Computed values

hexagonal DySmMn$_8$C$_2$ in #191 by DFT-PBE → volume 13.2 Å³ per atom
monoclinic AgCu$_4$Al$_5$ in #12, +3.6% uniaxial strain along [010] by PBE+D3(BJ) → volume 14.6 Å³ per atom
rhombohedral MgInAlO$_4$ in #160, at 4.5 GPa by DFT-PBEsol → volume 11.1 Å³ per atom
SnSi2 in P3m1 by GFN1-xTB (tight binding) → volume 25.2 Å³ per atom